DFT results

PET-OMat-S (machine-learned potential) run on orthorhombic CsYZnTe3 (Cmcm), Bi(Te) (6-fold site), substituted fraction x = 1/18 finished: substitutional energy = 2.16 eV
GGA-PBEsol run on hexagonal Mg2Pd3Sn3 (P6_3/mcm), (11-20) surface plane, 7.9 Å thick finished: work function = 4.62 eV
MACE-MPA-0 (machine-learned potential) run on tetragonal NdCoSb2 (P4/nmm) finished: volume = 23.6 A^3/atom
DFT-LDA run on orthorhombic Mg2NbAs3 (Cmc2_1) finished: R at 589 nm = 45.98 %, n(589 nm) = 2.917, optical extinction coefficient at a wavelength of 589 nm = 2.502, n(193 nm) = 1.257, optical extinction coefficient at a wavelength of 193 nm = 2.248
r2SCAN+SOC run on orthorhombic AuCu3In (Imma), (001) surface plane, 19.1 Å thick (remark: doubtful: it includes the strain energy of another functional's geometry) finished: specific surface energy = 1.25 J/m2
MS-PBEl run on hexagonal Ni6CuGe (P-6m2), Pt(Ni) (site 1 of 2), substituted fraction x = 1/18 finished: density of states within about 0.4 eV of the Fermi energy = 0.887 states/eV per atom, degree of spin polarisation around E_F = -46.77 %, net spin magnetization integrated over the cell = 7.504 Bohr magnetons, maximum atom-resolved spin moment = 0.529 Bohr magnetons
HSE run on Ba2ZnIn, (110) film, ~14 Å thick, outermost Ba replaced by Y (remark: doubtful) finished: density of states within about 0.2 eV of the Fermi energy = 0.469 states/eV per atom
GGA-PBEsol run on orthorhombic iron monoaluminide (FeAl) (Imma), (001) surface plane, 16.3 Å thick finished: magnetic moment per atom = 0.88 μB per atom